C12H10O2S2 (space group P21/c)
functional: r2SCAN+rVV10
effective hole mass parallel to b: 32 m₀

Nb2VRu5 (space group Pbam)
functional: DFT-r2SCAN
remark: metallic, and in good metals electrons carry most of the heat
K/G: 2.31
longitudinal wave velocity: 6.34 km/s
transverse sound velocity: 3.33 km/s
mean sound velocity vm: 3.72 km/s
Debye characteristic temperature: 453 K
glass limit of κ_lat: 1.2 W m-1 K-1

KMnHP₃O₁₀ (space group P1̄)
functional: r2SCAN+U
3p orbital population per K atom (occupied states): 6.0
occupied K 3p band center relative to the valence band maximum: -11.66 eV
3d orbital population per Mn atom (occupied states): 4.8
occupied Mn 3d band center relative to the valence band maximum: -3.67 eV
1s orbital population per H atom (occupied states): 0.4
occupied H 1s band center relative to the valence band maximum: -8.30 eV

Co₂Ni₆Pt (space group C2/m)
functional: DFT-r2SCAN
net spin moment: 0.96 μ_B/atom